r²SCAN run on amorphous InGaZnO4 with a low mass density of 4.75 g cm⁻³, O atom (bonded to 1 Ga and 2 Zn; 3.61 Å from the defect) at an O vacancy holding one H (charge +1; as H on metal; the missing O was bonded to 1 In and 2 Ga; nearest metals In at 2.0 Å, Ga at 2.7 Å, Ga at 2.9 Å, Zn at 3.2 Å and Zn at 3.3 Å) (remark: such values missed their lab check; a learned potential made the glass; includes a lasting rearrangement of the glass) finished: oxygen-17 quadrupolar coupling C_Q = 5.31 MHz, quadrupolar asymmetry = 0.18